rev-vdW-DF2 predicts that the reaction CN* → C* + N* on Al-terminated NiAl(100) (remark: not checked against measurements) has a reaction energy (each species adsorbed separately) of -1.11 eV.

rev-vdW-DF2 predicts that the reaction SiOCH3* → CH3O* + Si* on Si-terminated ZrSi2(021) (axes c < a < b) (remark: not checked against measurements) has a reaction energy (each species adsorbed separately) of -0.40 eV.

r2SCAN+rVV10 gives the reaction SbH* → Sb* + H* (decomposition of an adsorbed fragment; the group's H moves to a surface Ge atom that is two bonds from its site) bridging the two atoms of one dimer (Ge and Ge) on clean Si(001)-2×1 apart from a top layer of Ge (cell area 2.36 nm²) (remark: not checked against measurements; the path was followed in a higher electronic state) a reaction energy of -0.05 eV.

PBE0-D3(BJ) on r2SCAN+rVV10 geometries gives the reaction La-O + NH3 → La-NH2 + H-O of one molecule with one La-O bond in vitreous La₂Hf₂O₇ (minimum over the sampled bonds of this type) (remark: the same calculation in r2SCAN+rVV10 missed its lab check on reaction energies; a learned potential made the glass; the search is unsure in glasses with a metal; the energy may include a settling of the glass) a reaction energy (from the free gas and the empty glass, negative if favourable) of -0.28 eV.

r2SCAN on r2SCAN+rVV10 geometries predicts that the reaction Ti-O + H2S → Ti-SH + H-O of one molecule with one Ti-O bond in vitreous TiO₂ (one representative bond, d(Ti–O) = 1.96 Å, forming ∠Ti–O–Ti = 99° and 102°, attacked Ti bound to 6 O, leaving O to 3 Ti) (remark: the same calculation in r2SCAN+rVV10 missed its lab check on reaction energies; a learned potential made the glass; other bonds change too; the search is unsure in glasses with a metal; the attacked bond doesn't fully break) has a reaction energy (from the free gas and the empty glass, negative if favourable) of 2.84 eV.

optB88-vdW//rev-vdW-DF2 gives the reaction Pt(cod)* → Pt(cyclo[CH₂CH₂CHCHCH₂CHCHCH])* + H* on Pt(111) (cod: 1,5-cyclooctadiene) (remark: this method puts whole depositions too far uphill) a reaction energy (each species adsorbed separately) of 0.41 eV.

optB88-vdW//rev-vdW-DF2 predicts that the surface reaction cyclo[CCCHCHCHCH](ads) → cyclo[CCCCHCHCH](ads) + H(ads) on Ti₅Si₃(0001) with mixed Si/Ti termination (remark: not checked against measurements; the program warned about an electronic state) has a reaction energy (each species adsorbed separately) of -0.69 eV.

r2SCAN+rVV10//rev-vdW-DF2 gives H atom transfer from adsorbed CH₃CHCHC to the Al-terminated Ni₂Al₃(101̄1) surface, leaving CH₂CHCHC* (remark: not checked against measurements) a reaction energy (each species adsorbed separately) of -0.34 eV.

optB88-vdW//rev-vdW-DF2 gives CH₃CNHCH₃(ads) → CH₃CNHCH₂(ads) + H(ads) on CoSi₂(110) with mixed Co/Si termination (remark: not checked against measurements) a reaction energy (each species adsorbed separately) of 0.02 eV.

rev-vdW-DF2 predicts that HCHO* → HCO* + H* on Ru(0001) precovered with 1.3 dmbd nm⁻² (1.59 nm² cell, dmbd: 2,3-dimethylbutadiene) (remark: not checked against measurements; an adsorbed state may be short-lived) has a reaction energy (each species adsorbed separately) of -0.30 eV.

RPBE//rev-vdW-DF2 predicts that the SiH₃–H bond-breaking step SiH₄* → SiH₃* + H* on Si-terminated NbSi₂(101̄2) with 7.8 CH₃O nm⁻² preadsorbed (supercell area of 1.53 nm²) (remark: not checked against measurements; the surface itself rearranges; an adsorbed state may be short-lived; it may split as it lands; the layer rearranges into a higher form than its reference, and a lower one may exist) has a reaction energy (each species adsorbed separately) of 0.81 eV.

HSE06-D3(BJ)//r2SCAN+rVV10 gives the reaction H* + H* → H2(g) (recombinative desorption) at two neighbouring top atoms (Ga-H and Ga-H) on In₀.₂₅Ga₀.₇₅N(0001):H (θ_H = 0.75 ML, cell area 1.11 nm²) (remark: not checked against measurements; one random arrangement of the alloy) a reaction energy (to the separated products) of 2.45 eV, a reaction energy (to the adsorbed products, before desorption) of 2.22 eV and a desorption energy of the gaseous product of 0.22 eV.

RPBE//rev-vdW-DF2 predicts that Si₂H₆* dissociation into SiH₃SiH₂* and H* on Si-terminated NiSi₂(111) with 15.6 preadsorbed Ni atoms per nm² (supercell area of 1.15 nm²) (remark: not checked against measurements; the surface itself rearranges; an adsorbate has partly split) has a reaction energy (each species adsorbed separately) of 0.09 eV.

rev-vdW-DF2 predicts that the reaction H2* → 2 H* on Al-terminated θ-CuAl2(001) precovered with 7.5 I per nm² (supercell area of 1.46 nm²) (remark: not checked against measurements; the surface itself rearranges; may include a further rebuilding of the surface) has a reaction energy (each species adsorbed separately) of 0.12 eV.

r2SCAN+rVV10//rev-vdW-DF2 gives the cleavage of NH* to H* + N* on Mo(321) predosed to a coverage of 14.4 NH/nm² (supercell area of 1.11 nm²) (remark: not checked against measurements; the layer rearranges into a higher form than its reference, and a lower one may exist; the search may have missed a lower arrangement of the layer) a reaction energy (each species adsorbed separately) of -0.52 eV.

r2SCAN+rVV10//rev-vdW-DF2 predicts that the dissociation of adsorbed SiH₃CH₃ into adsorbed CH₃ and SiH₃ on the Co/Si-terminated CoSi(100) surface bearing 3.4 CH₂CHCH₂ per nm² (supercell area of 1.17 nm²) (remark: not checked against measurements; the layer rearranges into a higher form than its reference, and a lower one may exist; the slab's lower magnetic state isn't used) has a reaction energy (each species adsorbed separately) of 0.21 eV.

r2SCAN+rVV10 gives the reaction O-H* + SiI4 → O-SiI3* + HI (first ligand exchange) on hydroxylated HfO₂(1̄11) of the monoclinic phase, with 2.3 terminal and 2.3 bridging OH groups per nm² (cell area 1.31 nm²) (remark: not checked against measurements; the reference surface relaxed to a lower form; the surface rearranged as it relaxed) a reaction energy (from the separated reactants to the separated products) of -1.25 eV, a reaction energy (from the separated reactants to the adsorbed products, before desorption) of -1.76 eV and a desorption energy of the gaseous product of 0.51 eV.

r2SCAN+rVV10//rev-vdW-DF2 predicts that Cp(ads) + O(ads) → cyclo[CCHCHCHCH](ads) + OH(ads) on the Rh(100) surface (remark: not checked against measurements) has a reaction energy (each species adsorbed separately) of 0.82 eV.

r2SCAN+rVV10//rev-vdW-DF2 gives the reaction HfH(NH2)CpCl2* → HfH(NH2)CpCl* + Cl* on Hf/N-terminated HfN(100) (remark: this method puts whole depositions too far uphill) a reaction energy (each species adsorbed separately) of -0.45 eV.

rev-vdW-DF2//r2SCAN+rVV10 gives the reaction SiH2Cl* → SiH2* + Cl* (decomposition of an adsorbed fragment; the group's Cl moves to a surface Si atom that is three or more bonds from its site, and its Si atom bonds to a surface Si atom that is two bonds from its site) at the two atoms of one dimer (Si-SiH2Cl and Si-Cl) on otherwise clean Si(001)-2×1 with one C atom in the nearest like top site not bonded to the site (2.36 nm² supercell) (remark: not checked against measurements; a state with two lone dangling bonds may have a lower, spin-polarized form; the reference surface relaxed to a lower form) a reaction energy of -0.23 eV.

HSE06-D3(BJ)//r2SCAN+rVV10 predicts that the etch step (*N)2(*NH)Si(NH2) + HF(g) + HF(g) → (*N)2SiF(NH2)···*NH2 + HF(g) (HF adding across the Si-N back bond (to *NH), with a second HF as the proton's relay) on amorphous Si₃N₄ functionalized with NH₂ (4.3/nm²) and NH (4.3/nm²) (at the Si initially bonded to N at 1.71, 1.71, 1.81 and 1.85 Å, 1.16 nm² cell) (remark: not checked against measurements; its edge-sharing tetrahedra may be unusually reactive; one patch of a glass that a learned potential made; one site of one small amorphous model; other bonds change too; the surface is metastable, as it has a lower form) has a reaction energy (from the separated reactants to the separated products) of -2.66 eV, a reaction energy (from the separated reactants to the adsorbed products, before desorption) of -3.05 eV and a desorption energy of the gaseous product of 0.38 eV.

optB88-vdW//rev-vdW-DF2 predicts that the reaction Ta(CH3)2(NH)Cl2* + H* → Ta(CH3)(NH)Cl2* + CH4* on N-terminated ε-TaN(10-11) (remark: this method puts whole depositions too far uphill) has a reaction energy (each species adsorbed separately) of -0.39 eV.

rev-vdW-DF2 on r2SCAN+rVV10 geometries predicts that the reaction Ge-Se + HF → Ge-F + H-Se of one molecule with one Ge-Se bond in vitreous GeSe (scissile bond of 2.4 Å chosen to give a low-energy product, attacked Ge center 4-fold coordinated by Se, departing Se 2-fold by Ge with a bond angle of 94°) (remark: the same calculation in r2SCAN+rVV10 missed its lab check on reaction energies; a learned potential made the glass) has a reaction energy (from the free gas and the empty glass, negative if favourable) of -0.11 eV.

optB88-vdW//rev-vdW-DF2 gives the reaction HF* → F* + H* on Si-terminated Mo3Si(110) precovered with 17.7 F per nm² (1.35 nm² cell) (remark: not checked against measurements; the surface itself rearranges; the layer rearranges into a higher form than its reference, and a lower one may exist) a reaction energy (each species adsorbed separately) of 0.16 eV.

rev-vdW-DF2//r2SCAN+rVV10 predicts that the reaction WF6 → WF5* + F* (dissociative adsorption) on (2×1) oxygen-covered W(110) surface at half-monolayer coverage in threefold sites (1.13 nm² supercell) (remark: not checked against measurements; a structure isn't fully relaxed) has a reaction energy (from the separated reactants to the product) of -0.61 eV.

r2SCAN+rVV10//rev-vdW-DF2 gives the reaction Al(CH3)2ClF* → Al(CH3)2F* + Cl* on Al/Ru-terminated RuAl(110) (remark: this method puts whole depositions too far uphill; an adsorbate has partly split; the slab's lower magnetic state isn't used) a reaction energy (each species adsorbed separately) of -0.44 eV.

rev-vdW-DF2 on r2SCAN+rVV10 geometries gives the reaction C=C + HCl → C(Cl)-CH of one molecule with one C=C bond in hydrogen-containing amorphous carbon (36 at.% H, cell formula C₉₆H₅₄) (minimum over the sampled bonds of this type) (remark: the same calculation in r2SCAN+rVV10 missed its lab check on reaction energies; the glass is a bond-switching model) a reaction energy (from the free gas and the empty glass, negative if favourable) of -1.54 eV.

RPBE//r2SCAN+rVV10 gives the reaction O-V(NEtMe)3* → O-V(NEtMe)(NMeCHMe)* + HNEtMe (hydrogen transfer between ligands; following O-H* + V(NEtMe)4 → O-V(NEtMe)3* + HNEtMe; the grafted V is bonded to one O of the surface) on α-cristobalite SiO₂(101) with 4.9 single Si-OH groups per nm² (1.63 nm² supercell) (remark: not checked against measurements) a reaction energy (to the separated products) of 0.98 eV, a reaction energy (to the separated products, at the best site found) of 0.93 eV, a reaction energy (to the adsorbed products, before desorption) of 1.12 eV and a desorption energy of the gaseous product of -0.15 eV.

RPBE//rev-vdW-DF2 predicts that the reaction CH2C(C)CH* → CH2CC* + CH* on Al-terminated D023-ZrAl3(110) (remark: not checked against measurements) has a reaction energy (each species adsorbed separately) of 0.54 eV.

r2SCAN+rVV10 gives the etch step ClF(g) → Cl (on the site's own Si) + F (on a further Si and a further Si), with the surface's Si-Si parted (the first reaction of ClF near the Si-Si dimer bond of (*Si)2(*SiF)SiF) on Si(100)-(2×1), with one F on each dimer atom (1.18 nm² cell) (remark: not checked against measurements) a reaction energy (from the separated reactants to the product) of -3.94 eV.

HSE06-D3(BJ)//r2SCAN+rVV10 predicts that the ligand transfer F* + GaCl3 → Cl* + GaFCl2, which hands Cl to a top Mg atom (originally bonded to 5 F) on MgF₂(110) (1.58 nm² supercell) (remark: not checked against measurements; the ligand ends on another atom) has a reaction energy (from the separated reactants to the separated products) of 0.65 eV.

r2SCAN+rVV10 predicts that the reaction NH2* → NH* + H* (decomposition of an adsorbed fragment; the group's H moves to a surface C atom that is two bonds from its site) at two neighbouring top atoms (C-NH2 and bare C) on otherwise H-terminated C(111) diamond surface (cell area 0.88 nm²) (remark: not checked against measurements) has a reaction energy of 0.04 eV.